The reaction Mo(MeCp)(CO)2(NO) → Mo(MeCp)(CO)(NO)* + CO (Mo(MeCp)(CO)2(NO) = dicarbonyl(methylcyclopentadienyl)(nitrosyl)molybdenum) on Si(100)-(2×1) with H-Si-Si-H surface dimers (one H per dimer atom) (1.18 nm² cell) was studied in r²SCAN+rVV10 (remark: not checked against measurements), where its reaction energy with the products still adsorbed, referenced to the separated reactants equals 0.28 eV, its net reaction energy with reactants and products at infinite separation equals 0.42 eV and its energy cost of desorbing the volatile by-product equals 0.13 eV. An O atom (bonded to 2 In and 1 Ga; 3.17 Å from the defect) at interstitial H (charge +1; as a hydroxyl; nearest metals Ga at 2.5 Å, Ga at 2.5 Å, In at 2.7 Å, In at 2.7 Å and In at 3.0 Å) in a-InGaZnO$_4$ (cooling rate 3 K/ps) was studied in HSE06 on r²SCAN geometries (remark: such values missed their lab check; a learned potential made the glass), where its oxygen-17 quadrupolar coupling C_Q equals 5.93 MHz. The reaction MoOCl3* + H2 → MoHOCl2* + HCl on methyl-modified amorphous SiO$_2$ (SiOCH surrogate, 2.8 Si-CH$_3$ and 1.4 OH groups/nm²) with O-H* converted to O-MoOCl$_3$* by MoOCl$_4$ through HCl elimination (1.45 nm² cell) was studied in r²SCAN+rVV10 (remark: not checked against measurements; one patch of a glass that a learned potential made; the reference surface relaxed to a lower form; the slab may have a lower form), where its transition-state energy relative to the adsorbed state equals 1.18 eV, its energy of the transition state with respect to the separated reactants equals 1.11 eV, its reaction energy with the products still adsorbed, referenced to the separated reactants equals 0.62 eV, its net reaction energy with reactants and products at infinite separation equals 0.85 eV and its energy cost of desorbing the volatile by-product equals 0.23 eV. the gas-phase reaction SbH2(NHMe) → SbH + MeNH2 was studied in CCSD(T)//PBE0-D3(BJ) (remark: not checked against measurements), where its ΔH$_{rxn}$ at 298 K equals 72.1 kJ mol⁻¹. Within rev-vdW-DF2, the reaction SiCl* → Cl* + Si* on Si-terminated MnP-type RhSi(011) (axes b < a < c) (remark: this method missed its lab check) is found to have a transition-state energy relative to the adsorbed reactant of 0.39 eV. Within HSE06-D3(BJ)//r²SCAN+rVV10, the reaction H2(g) → H* + H* (dissociative adsorption) at the two atoms of one dimer (bare As and bare As) on β phase of the clean GaAs(001)-c(4×4) surface (the dimer is the middle one of its block, 1.28 nm² cell) (remark: r2SCAN+rVV10 missed its lab check on barriers; other bonds change too) is found to have a backward reaction barrier of 1.02 eV. A tin-on-aluminum substitution in theta-copper dialuminide was studied in RPBE (remark: not checked against measurements), where its lowest principal value of the force dipole tensor (positive when it dilates the crystal) equals 4.5 eV, its middle principal value of the elastic dipole tensor P$_{ij}$ (positive = expands the crystal) equals 5.3 eV and its elastic dipole tensor, max. principal value (> 0 for expansion) equals 6.7 eV. the reactant complex of the gas-phase ligand exchange AlCl3 + AlH(CH3)2 → AlHCl2 + Al(CH3)2Cl (singlet) was studied in PW6B95-D3(BJ)//ωB97X-D3(BJ) (remark: not checked against measurements), where its enthalpy at 298 K with respect to the infinitely separated reactants equals -124.2 kJ mol⁻¹. tin in place of an tungsten atom in amorphous W$_4$N (mean over sites) was studied in PBEsol on r²SCAN geometries (remark: not checked against measurements; a learned potential made the glass; only 2 sites gave a value; sites were chosen for an easy hop of the host's atom), where its binding energy with an adjacent tungsten vacancy, positive when binding is favorable equals 0.88 eV. A Si atom (bonded to 4 O at 1.53 to 1.69 Å; 1.5 Å from the defect's centre; 4.0 Å into the amorphous SiO2 from the interface) at an O dangling bond (backed by one Si) (charge -1; 5.5 Å into the amorphous SiO2 from the interface) in a stack of film of SiO$_2$ on (001) Si$_{0.75}$Ge$_{0.25}$ fully strained to Si was studied in HSE06 (remark: one small model of the interface; the alloy is an ordered stand-in), where its silicon partial atomic charge (IAO scheme, ground state) equals 1.72 e. Tetrakis(ethylmethylamido)hafnium adsorbed on amorphous Al$_2$O$_3$ surface with an OH density of 7.2 nm⁻² (2.22 nm² cell, gas at 10 Pa) was studied in transition-state theory on HSE06-D3(BJ)//r²SCAN+rVV10 (remark: not checked against measurements; includes a surface proton's move; one patch of a glass that a learned potential made; the slab has a lower form), where its log10 of the equilibrium fractional coverage by the intact molecule at 250 °C, ignoring reactions equals -3.9. Within PBE0-D3(BJ)//ωB97X-D3(BJ), the gas-phase ion-pair formation e⁻ + AlMe2Ph → AlMePh⁺ + CH3⁻ + e⁻ (remark: not checked against measurements) is found to have a thermochemical threshold at 0 K of 9.61 eV. polar orthorhombic (Pca21) ZrO2 with Ba on 3.12% of the cation sites and compensating vacancies on 1.56% of the O sites ((001) film at +3% biaxial strain, one quasi-random Zr31BaO63 cell, single domain, axis 1 the long one and 3 along the polarization as counted from fluorite) was studied in LDA (remark: not checked against measurements), where its elastic stiffness constant C$_{11}$ equals 220 GPa, its elastic stiffness constant C$_{22}$ equals 317 GPa, its elastic stiffness constant C$_{33}$ equals 307 GPa, its elastic stiffness constant C$_{23}$ equals 96 GPa, its elastic stiffness constant C$_{13}$ equals 69 GPa and its elastic stiffness constant C$_{12}$ equals 54 GPa. Mo(NH)I$_2$* → Mo(NH)I* + I* on the Mo/N-terminated β-Mo$_2$N(001) surface was studied in RPBE//rev-vdW-DF2 (remark: this method puts whole depositions too far uphill; the program warned about an electronic state), where its Δ$_r$E for separately adsorbed species equals -0.51 eV. Within r²SCAN+rVV10//rev-vdW-DF2, the reaction Al(C2H5)3* → Al(C2H5)2* + C2H5* on Al/Ni-terminated NiAl(110) precovered with 5.3 C2H5 per nm² (0.94 nm² cell) (remark: the same calculation in rev-vdW-DF2 missed its lab check on clean surfaces' barriers; the layer rearranges into a lower form than its reference; an adsorbed state may be short-lived; counts from the reactant's rearranged layer; the top may be too high, as its layer is in a higher form than the reactant's) is found to have a transition-state energy relative to the adsorbed reactant of 1.57 eV. Within r²SCAN+rVV10, the band of the antisymmetric Si-O stretch of O bonded to two Si (one mode per cell) at the reacting site after the step O-H* + SiMe3(NMe2) → O-SiMe3* + HNMe2 on (0001) face of 4H-SiC with each surface silicon capped by a single OH group (1.0 nm² cell) (remark: not checked against measurements; an idealized termination; the product may have lower forms) is found to have an integrated IR absorption intensity per cell, polarised along the surface normal of 310 km/mol. Mn at the Σ7 (21-30)[0001] symmetric tilt grain boundary in hcp Ru (one solute atom per 0.61 nm²) was studied in PBEsol (remark: only its sign in r2SCAN was checked against measurements; the host has moments that may be an artifact), where its Rice-Wang change in cleavage work per impurity atom (negative when embrittling), impurity at its minimum-energy site on either cleaved surface equals -0.55 eV. an adatom of Cl on free-standing monolayer 2H-MoTe2 was studied in dielectric-dependent range-separated hybrid r²SCAN (remark: such values missed their lab check), where its donor level (1+/0) above E$_v$ equals 0.50 eV, its donor level (1+/0) below E$_c$ equals 1.40 eV, its (+1/0) charge transition level relative to the vacuum level equals -4.90 eV, its acceptor level (0/1-) above E$_v$ equals 0.78 eV, its acceptor level (0/1-) below E$_c$ equals 1.12 eV and its (0/-1) charge transition level relative to the vacuum level equals -4.62 eV. Within r²SCAN+rVV10, SiCl4 adsorbed on hydroxylated hexagonal La2O3(0001), with 10.0 OH per nm² (coverage 0.83 per nm², intact) (remark: not checked against measurements; one of several forms of this termination; the surface is metastable, as it has a lower form; at best metastable, as a reacted form is lower in r2SCAN+rVV10; a bond of the surface opens) is found to have a binding energy to the surface (negative if bound) of -2.57 eV. gaseous CH3C(CH2)NCH2 (10 Pa in 100 Pa of N2) was studied in unimolecular rate theory on PBE0-D3(BJ) (remark: the same calculation in ωB97M-V missed its lab check on main-group rates; faster routes may be missing), where its log10 of an upper bound on the total one-step unimolecular decomposition rate in s⁻¹ at 100 °C equals -29.0, its log10 of an upper bound on the total one-step unimolecular decomposition rate in s⁻¹ at 200 °C equals -18.8, its log10 of an upper bound on the total one-step unimolecular decomposition rate in s⁻¹ at 300 °C equals -12.1, its log10 of an upper bound on the total one-step unimolecular decomposition rate in s⁻¹ at 400 °C equals -7.4 and its T at which k$_{uni}$,max = 0.01 s⁻¹ (upper bound, all one-step unimolecular decomposition channels) equals 575 °C. dissociative ionization of gaseous HfCl$_3$(NH$_2$) to HfCl$_3$⁺ + NH$_2$ + 2e⁻ by electron impact was studied in ωB97M-V//ωB97X-D3(BJ) (remark: not checked against measurements), where its thermochemical threshold at 0 K equals 12.44 eV. Within rev-vdW-DF2, *HfNBr$_2$ → *HfNBr + *Br on the Hf/N-terminated HfN(100) facet (remark: this method puts whole depositions too far uphill; the program warned about an electronic state) is found to have a Δ$_r$E for separately adsorbed species of 0.44 eV. Within PBE0-D3(BJ)//ωB97X-D3(BJ), the gas-phase dissociation Sn(OEt) → Sn + OEt (remark: not checked against measurements; an atom's spin-orbit lowering may be too small; a structure keeps a stray imaginary mode) is found to have a bond dissociation energy (BDE) at 0 K of 2.99 eV. the transition state of the gas-phase ligand exchange TiF4 + Si2H6 → TiHF3 + SiH3SiH2F (singlet path) was studied in ωB97X-D3(BJ), where its unsigned imaginary frequency ν$_i$ equals 267 cm-1, its Ti–Si bond length (additional bond between the reactants) equals 2.91 Å, its Ti-Si MBO (additional reactant–reactant bond) equals 0.25 and its net charge of the first reactant fragment from Hirshfeld population analysis equals -0.07 e.